Calculated properties

## BaLaCoGa6 in F-43m, double counting: fixed, bands: r2scan, kelvin: 600
r2SCAN+DMFT at 600 K with a fixed double counting results
DMFT magnetic-ion character of the band-edge states (lesser of the two edge values, 0 if there is no gap or a broad band defines it): 0.00 %